Simulation summary

## Bi2 Pd2 Sr1 [#11]
r2SCAN meta-GGA results
mean screening shift of the Pd 3d5/2 core level: 0.72 eV

## Bi1 Pd1 Th1 [#216], element: Pd
r2SCAN meta-GGA results
mean screening shift of the Pd 3d5/2 core level: 0.77 eV

## In1 Pd1 Th1 [#189], element: Pd
r2SCAN meta-GGA results
mean screening shift of the Pd 3d5/2 core level: 0.65 eV

## PdPtBe [P4/mmm], element: Pd
r2SCAN meta-GGA results
mean screening shift of the Pd 3d5/2 core level: 0.49 eV